When L10 MnPt is calculated with DFT-LDA, the magnetic moment per atom is 0.00 Bohr magnetons per atom.